Calculated properties

tetragonal Cs6KNaS4 (cesium potassium sodium sulfide) (I-42m) | PET-MAD-S 1.6 (machine-learned potential) (remark: doubtful: the cell and its end members may not have kept one structure) | energy of mixing from Cs3KS2 and Cs3NaS2 in the P-4m2 structure: -1.199 meV/atom